Calculated properties

rev-vdW-DF2//r2SCAN+rVV10 gives the reaction AlI* + F* + SiI4(g) → AlI2* + SiFI3(g) at a top Al atom (originally bonded to 5 F) on α-AlF3(01-12) at its fivefold site (1.92 nm² cell) (remark: not checked against measurements; a state may be metastable) a reaction energy of ligand uptake of 0.74 eV.